DFT results

compound & symmetry & case & functional & remark & result & experiment \\
\hline
monoclinic ordered InSe0.75S0.25 & Cm, no. 8 & - & r²SCAN+D3(BJ) & - & cell volume per atom 29 Å³/atom & - \\
cuprite (Cu2O) & - & substitutional mercury on the copper site (Hg_Cu), on 1 of 16 sublattice sites & WC & doubtful & total magnetic moment per cell 0.004 μB; largest atomic spin magnetic moment 0.001 μB & - \\
hexagonal niobium molybdenum sulfide NbMoS4 & P-6m2, no. 187 & neutral sulfur vacancy (V_S) (next to 3 Nb), 24-site supercell & PBE+D3(BJ) & - & mean outward relaxation of the nearest neighbours around the defect 0.122 Å; max. displacement of host atoms 0.267 Å & - \\
orthorhombic PtPdGeSi (100) surface & Pmn2_1, no. 31 & 5.4 Å slab & DFT-PBEsol & - & E_surf 1.5 J/m^2 & - \\
tetragonal Li4PbSe2I2 & P4/mmm, no. 123 & neutral lead-on-iodine antisite (Pb_I) (8-fold site), 36-site supercell & DFT-PBE & doubtful & largest atomic spin magnetic moment 0.477 μB & - \\
AlSb & F-43m & - & r²SCAN+D3(BJ) & - & ΔHf -0.2 eV/atom & formation enthalpy -12.44 kcal/mol (sphalerite, 298 K, extrapolated from 800 K with constant ΔCp, solid-electrolyte emf) \\
diamond-cubic Ge (111) surface & Fd-3m, no. 227 & 9.8 Å film with H-terminated surfaces & DFT-PBEsol & - & electron affinity χ 4.0 eV & - \\
orthorhombic ordered Sn0.5Ge0.5O2 (010) surface & Cmmm, no. 65 & 13.1 Å slab & HSE06@PBE & - & valence band maximum below the vacuum level 8.8 eV & - \\